Calculated properties

Compound & Symmetry & System & Theory & Remark & Surface energy [J/m2] \\
\hline
AlInP2 & P-4m2, tetragonal & (100)-oriented surface, 18.0 Å film & optB86b-vdW & doubtful: it includes the strain energy of another functional's geometry & 0.92 \\
TaAl & Cmmm & (010) surface, 10.5 Å film & DFT-LDA & doubtful: it includes the strain energy of another functional's geometry & 2.30 \\